Computed values

Compound & Space group & Functional & Result \\
\hline
NaSr2RuO6 & P21/c & r2SCAN & distance between the nearest ruthenium and oxygen atoms 1.88 Å; distance between the nearest sodium and oxygen atoms 2.25 Å; distance between the nearest strontium and oxygen atoms 2.50 Å \\
InFeNa$_2$O$_4$ & P2/m, No. 10 & r²SCAN+U & distance between the nearest iron and oxygen atoms 2.07 Å; distance between the nearest indium and oxygen atoms 2.17 Å; distance between the nearest sodium and oxygen atoms 2.36 Å \\
Sc$_6$GeAs$_2$S$_3$ & C2/m, No. 12 & r2SCAN & distance between the nearest scandium and germanium atoms 2.66 Å; distance between the nearest scandium and sulfur atoms 2.67 Å; distance between the nearest scandium and arsenic atoms 2.68 Å \\
Ir$_3$Ti$_2$Mg$_2$ & R-3m, No. 166 & r2SCAN & distance between the nearest titanium and iridium atoms 2.55 Å; distance between the nearest magnesium and iridium atoms 2.76 Å \\
CsKSiTeSe2 & P-1 & r²SCAN+rVV10 & distance between the nearest silicon and selenium atoms 2.22 Å; distance between the nearest silicon and tellurium atoms 2.58 Å; distance between the nearest potassium and selenium atoms 3.25 Å; distance between the nearest cesium and selenium atoms 3.57 Å \\
SrB$_6$ & Pm-3m, No. 221 & r2SCAN & shortest B–B distance 1.70 Å; distance between the nearest strontium and boron atoms 3.08 Å \\
CuSnTe2 & P2/m & r²SCAN+rVV10 & distance between the nearest copper and tellurium atoms 2.54 Å; distance between the nearest tin and tellurium atoms 3.01 Å \\
Ga$_2$Co$_2$Cr$_3$ & R3m, No. 160 & r2SCAN & shortest Cr–Cr distance 2.47 Å; distance between the nearest cobalt and gallium atoms 2.48 Å; distance between the nearest chromium and cobalt atoms 2.49 Å \\
NbAg$_3$Se$_4$ & P-43m, No. 215 & r²SCAN+rVV10 & distance between the nearest niobium and selenium atoms 2.49 Å; distance between the nearest silver and selenium atoms 2.60 Å \\
Al$_2$Pd$_2$Ca & P4/nmm, No. 129 & r2SCAN & distance between the nearest palladium and aluminum atoms 2.48 Å; distance between the nearest calcium and palladium atoms 3.29 Å \\
SnRhBa & P2$_1$3, No. 198 & r2SCAN & distance between the nearest rhodium and tin atoms 2.57 Å; distance between the nearest barium and rhodium atoms 3.12 Å \\
C$_9$H$_{17}$NO$_6$ & P2$_1$, No. 4 & r²SCAN+rVV10 & distance between the nearest hydrogen and oxygen atoms 0.97 Å; distance between the nearest hydrogen and nitrogen atoms 1.03 Å; distance between the nearest carbon and hydrogen atoms 1.09 Å; distance between the nearest carbon and oxygen atoms 1.22 Å \\
C$_{12}$H$_{12}$N$_2$O$_2$ & P2$_1$/c, No. 14 & r²SCAN+rVV10 & distance between the nearest hydrogen and oxygen atoms 1.00 Å; distance between the nearest carbon and hydrogen atoms 1.08 Å; distance between the nearest carbon and nitrogen atoms 1.34 Å \\
Ba4Sn5Ge2 & P2/m & r2SCAN & shortest Ge–Ge distance 2.50 Å; distance between the nearest tin and germanium atoms 2.73 Å; shortest Sn–Sn distance 2.95 Å; distance between the nearest barium and tin atoms 3.60 Å \\
MoCaB$_3$ & P2$_1$/m, No. 11 & r2SCAN & shortest B–B distance 1.73 Å; distance between the nearest molybdenum and boron atoms 2.30 Å; distance between the nearest calcium and boron atoms 2.63 Å \\
Sb$_2$TeS$_2$ & C2/m, No. 12 & r²SCAN+rVV10 & distance between the nearest antimony and sulfur atoms 2.49 Å; distance between the nearest antimony and tellurium atoms 2.80 Å \\
SnAuAgCa & F-43m, No. 216 & r2SCAN & distance between the nearest silver and tin atoms 3.03 Å; distance between the nearest calcium and silver atoms 3.03 Å; distance between the nearest calcium and gold atoms 3.03 Å \\
Ca2ZnFeO6 & R-3 & r²SCAN+U & distance between the nearest iron and oxygen atoms 1.86 Å; distance between the nearest zinc and oxygen atoms 2.00 Å; distance between the nearest calcium and oxygen atoms 2.33 Å \\
Na2Ba6Mn2Ru2O17 & P63/mmc & r²SCAN+U & distance between the nearest manganese and oxygen atoms 1.67 Å; distance between the nearest ruthenium and oxygen atoms 1.88 Å; distance between the nearest sodium and oxygen atoms 2.24 Å; distance between the nearest barium and oxygen atoms 2.62 Å \\
VCs$_2$F$_4$ & I4/mmm, No. 139 & r²SCAN+U & distance between the nearest vanadium and fluorine atoms 2.08 Å; distance between the nearest cesium and fluorine atoms 3.02 Å \\
Sc$_5$As$_3$ & Pnma, No. 62 & r2SCAN & distance between the nearest scandium and arsenic atoms 2.64 Å \\
Tl$_3$Nd & Pm-3m, No. 221 & r2SCAN & distance between the nearest neodymium and thallium atoms 3.39 Å \\
V2RhPd & P4/mmm & r2SCAN & distance between the nearest vanadium and rhodium atoms 2.64 Å; shortest Pd–Pd distance 2.71 Å \\
IrRu$_3$ & Pmmn, No. 59 & r2SCAN & shortest Ru–Ru distance 2.65 Å; distance between the nearest ruthenium and iridium atoms 2.66 Å \\